DFT results

HSE06 on r2SCAN geometries run on amorphous In-Ga oxide (In:Ga = 3:1), In atom (bonded to 6 O; 1.88 Å from the defect) at an O vacancy (charge +2; the missing O was bonded to 3 In and 1 Ga; nearest metals In at 1.9 Å, In at 2.2 Å, Ga at 2.4 Å, In at 2.6 Å and In at 3.3 Å) (remark: such values missed their lab check, which had only other elements; a learned potential made the glass) finished: C_Q(¹¹⁵In) = 366 MHz
HSE06 on r2SCAN geometries run on amorphous In-Ga-Zn-O (In:Ga:Zn = 3:1:1), Zn atom (bonded to 4 O; 3.86 Å from the defect) at an O vacancy holding one H (charge +1; as H on metal; the missing O was bonded to 2 In and 2 Zn; nearest metals Zn at 1.9 Å, Zn at 1.9 Å, In at 2.1 Å, In at 2.5 Å and Zn at 3.7 Å) (remark: such values missed their lab check; a learned potential made the glass) finished: ⁶⁷Zn NQCC (C_Q) = 20.7 MHz
DD-PBE0 on HSE06 geometries run on monoclinic HfO2 (space group #14), silicon-on-hafnium substitution adjacent to a scandium-on-hafnium substitution, charge -2, spin 1/2, about C1 symmetry, nucleus: Sc with 7 O at 2.05 to 2.31 Å, part of the defect, 2.88 Å from the atom with the most spin (remark: not checked against measurements) finished: scandium-45 quadrupole coupling constant (QCC) = -10.6 MHz
rev-vdW-DF2 run on N2 on CO/Rh(111) at a precoverage of 9.9 CO/nm², 1.01 nm² cell finished: d_min(N–Rh), adsorbate N to surface Rh = 1.98 angstrom, N–N bond length in the adsorbate = 1.11 angstrom
r2SCAN with half a core hole run on amorphous In-Ga-Zn-O (In:Ga:Zn = 1:2:1), O atom (neighbours Ga at 1.84 Å (which has 5 O), Ga at 1.86 Å (4 O), In at 2.15 Å (5 O)), defect-free, quenched sample 6, 1 eV broadening, energy scale calibrated to ZnO's measured peak (remark: such values missed their lab check; a learned potential made the glass) finished: O K-edge absorption threshold (taken at a cross-section of 0.25 Mb) = 532.65 eV, center of gravity of the O K-edge absorption from 528 to 548 eV = 539.07 eV, O K-edge XAS peak position (1st of 3 peaks) = 534.2 eV, energy of the 2nd of 3 maxima in the oxygen K-edge X-ray absorption spectrum = 537.4 eV, E_peak (O K-edge absorption, peak 3 of 3) = 546.8 eV
RPBE//rev-vdW-DF2 run on splitting of surface-bound C6H6 into surface-bound cyclo[CCHCHCHCHCH] and one H adatom on the (111) face of platinum finished: Ea from the adsorbed reactant = 1.67 eV, TS energy vs. gas-phase reactant = 1.44 eV
ωB97X-D3(BJ) run on gaseous Sc(NEtMe)2(OH)⁻, doublet, anion of: bis(ethylmethylamido)(hydroxo)scandium finished: stockholder (Hirshfeld) charge on Sc = 0.14 e, Hirshfeld charge on each ethylmethylamido ligand = -0.39 e, Hirshfeld charge on the OH ligand = -0.35 e, Hirshfeld Nα − Nβ for the Sc atom = 0.86, Hirshfeld spin population on each ethylmethylamido ligand = 0.06, Hirshfeld Nα − Nβ for the hydroxo ligand = 0.03
r2SCAN molecular dynamics run on hydroxylated MgO(111), with 13.1 bridging OH per nm², recoil ejection of OH from the surface, kick along the outward normal to the group OH as a whole, which has 3 O-Mg bonds to the surface and whose O lies 0.96 Å below the highest atom, 0.91 nm² cell at 0 K, one trajectory after a recoil of 6.9 eV (remark: the fragment may still share charge with the slab where its flight was stopped) finished: sum of the sphere-projected local magnetic moments on the OH at 6.21 fs = 0.00 μB, sum of the sphere-projected local magnetic moments on the OH at 13.02 fs = 0.00 μB, sum of the sphere-projected local magnetic moments on the OH at 19.26 fs = 0.00 μB, sum of the sphere-projected local magnetic moments on the OH at 27.44 fs = 0.00 μB, sum of the sphere-projected local magnetic moments on the OH at 36.31 fs = 0.00 μB, sum of the sphere-projected local magnetic moments on the OH at 45.31 fs = 0.00 μB
RPBE run on Pd_6 on clean TiC(100), lowest form found, unreacted with the surface (remark: the same calculation in r2SCAN+rVV10 missed its lab check; this method wrongly makes the bulk metal magnetic) finished: E_form per atom (vs. bulk metal) = 0.22 eV
HISS run on oxygen vacancy with incorporated chlorine near the interface between amorphous HfO2 and the amorphous SiO2 beneath it, 5.5 Å into the amorphous HfO2 from interface 1 (remark: one site in one model; includes a wider rearrangement of the stack; the same calculation in HSE06 missed its lab check) finished: (+3/+1) charge transition level above the VBM of amorphous HfO2 = 1.26 eV
DD-PBE0 on HSE06 geometries run on monoclinic ZrO2 (space group #14), nitrogen-on-oxygen substitution adjacent to a fluorine-on-oxygen substitution, charge -1, spin 1/2, on the O site with 4 Zr at a mean 2.21 Å and the O site with 3 Zr at a mean 2.09 Å, about C1 symmetry, nucleus: Zr with 7 O at 2.08 to 2.26 Å, 3.24 Å from the atom with the most spin finished: N↑ − N↓ in the atom's Voronoi cell = 0.177 electrons
PBEsol on HSE06 geometries run on ZnGaInO4 (space group #10), cobalt-on-gallium substitution, Ga and Zn ordered in rows, charge -1, spin 3/2, about Cs symmetry, nucleus: Co with 5 O at 2.00 to 2.26 Å, part of the defect and with the most spin (remark: not checked against measurements) finished: CQ(⁵⁹Co) = -72.4 MHz